First-principles data

Compound; Space group; System; Functional; Remark; E(4+/3+) - E_VBM [eV]; E_CBM - E(4+/3+) [eV]; E(3+/2+) - E_VBM [eV]; E_CBM - E(3+/2+) [eV]
wurtzite ZnO; P63mc; Re on Zn's site; DD-RSH-CAM; "spin-orbit coupling matters here, and is left out; less sure for a partly filled d or f shell; the host's gap may be too wide"; 0.70; 3.24; 2.87; 1.07